Computed values

DFT-HSE06 run on Mg2BaPNO8 (P3) (remark: doubtful: the cell and its end members may not have kept one structure) finished: alloy formation enthalpy from the P-3 parent compounds BaMg2P2O8 and BaMg2N2O8 = 18.42 meV/atom